Computed values

Crystal; Symmetry; System; Theory; Remark; Isotropic ²⁵Mg hyperfine coupling a [MHz]; Axial ²⁵Mg hyperfine coupling b (A∥ = a + 2b) [MHz]
MgO; Fm-3m; Li on Mg's site next to Ti on Mg's site, charge 0, spin 1/2, about Cs symmetry, nucleus: Mg with 6 O at 2.07 to 2.13 Å, 2.96 Å from the atom with the most spin, mean of 2 alike; r2SCAN on HSE06 geometries; the isotropic part lacks core polarization; -0.58; -0.15